Calculated properties

HSE06 at r2SCAN's lattice run on cubic BN, complex formed by hydrogen at an interstitial site and a magnesium-on-boron substitution, charge -2, Cs symmetry finished: bond length r(H–B) in the defect centre = 1.158 Å